r2SCAN+U predicts that Y3Fe4CmO12 [Pm] has an average Bader volume of Y of 12.1 Å3, an average Bader volume of Fe of 7.4 Å3, a ⟨V_Bader⟩(Cm) of 16.0 Å3 and an average Bader volume of O of 12.2 Å3.
r2SCAN+rVV10 shifted to the HSE06 gap predicts that NaSeBr4 [P-1] has a long-wavelength limit of the optical refractive index n∞ of 3.15, an ε∞ of 9.92, a zero-frequency electronic birefringence Δn(0) of 1.851, an optical anisotropy Δn (589 nm) of 2.596, a direct absorption edge (α = 1 μm⁻¹) of 1.09 eV and a theoretical onset energy in excess of the band gap Eg of 0.27 eV.